{"formula": "orthorhombic NiGe", "case": "(010) facet, 6.9 Å film", "xc": "PBE", "near-Fermi-level density of states (DOS, window half-width ≈ 0.4 eV) [states/eV per atom]": 0.550}
{"formula": "NbMoS2Se2", "sg": "P3m1", "case": "neutral selenium vacancy (V_Se) (next to 3 Mo), 24-atom cell", "xc": "GFN1-xTB (tight binding)", "remark": "doubtful: it relaxed to a cell whose proportions differ from the given one's by over 8%", "near-Fermi-level density of states (DOS, window half-width ≈ 0.4 eV) [states/eV per atom]": 0.618}
{"formula": "TiCoNiSi6", "sg": "P3m1", "xc": "PBEsol", "near-Fermi-level density of states (DOS, window half-width ≈ 0.4 eV) [states/eV per atom]": 0.299}
{"formula": "HfIr3Co3As4", "sg": "Amm2", "xc": "WC", "near-Fermi-level density of states (DOS, window half-width ≈ 0.4 eV) [states/eV per atom]": 0.632}